With r2SCAN+rVV10, we obtain for a surface N atom (bonded to H and 2 Si; donating an H bond to N; level with the adsorbate-free surface's top heavy atom) beside reacted aniline (split into C6H6N (on Si) and H (on N)) on bare β-Si3N4(10-10) (coverage 0.76 per nm²) (remark: other products may be lower) a bond length N-H of 1.03 Å, a shortest bond length N-Si of 1.69 Å, a longest bond length N-Si of 1.71 Å and a hydrogen-bond length from H to its acceptor (donated to N) of 1.92 Å.